First-principles data

crystal & method & remark & site-to-site standard deviation beside voids of the dissociated-minus-intact energy (two hydroxyls minus whole molecule) [eV] \\
\hline
one excess H2O in molecular or dissociated (2 OH) form in a-InGaZnO (In/Ga/Zn = 1/4/1) & r2SCAN & a learned potential made the glass; not checked against measurements, and a related check on crystals missed & 0.32 \\